Q: What does B3PW91 give for Ir1 Li1 Sn1 Ti1 [F-43m] (fixed LiHfIrSn cell)?
A: The computed band-gap energy is 2.09 eV.

Task: estimate the LDA result for Li1 Rh1 Sn1 Ti1 [F-43m].
Answer: computed minimum vertical band gap 1.520 eV